Computed values

LaLuNi<sub>2</sub>O<sub>6</sub> (Imm2, orthorhombic) (↑↓↑↓ spin stacking of (110) planes) was studied in PBE, where its density of electronic states g(E) within roughly 0.2 eV on either side of the Fermi level equals 0.412 states/eV per atom, its largest single-site spin moment (m<sub>max</sub>) equals 0.000 μ_B and its E − E(FM start) equals 55.58 meV per Ni atom.

FeNbSe<sub>4</sub> (Cm, monoclinic) (under biaxial strain of -0.5% in the (100) plane) was studied in r2SCAN, where its electronic density of states at the Fermi level N(E<sub>F</sub>) equals 0.241 states/eV per atom.